When Ca₂PbSi₃O₉ (P1̄) is calculated with r²SCAN+rVV10, the density is 4.42 g/cc, the E_compound − E_competing phases is -10 meV per atom and the cohesion energy is 6.20 eV/atom. Experiment gives it a density of 4.31 g/cm³ (margarosanite).

When Pd at an interstitial site in ordered MgSe₀.₅S₀.₅ (P4̄m2) is calculated with the study of a defect (r²SCAN, against HSE06's band edges), the defect formation energy E_f (EF at midgap, most favorable chemical potentials) is 1.17 eV.

When Zr₇O₁₁N₂ (P1) is calculated with r²SCAN+rVV10, the ΔHf is -3.4 eV/atom.

We ran r2SCAN on the Sc-Mg-In compound Sc₅MgIn₃ (P6₃/mcm) and found that its average formation energy E_f for a vacancy set is 1.41 eV.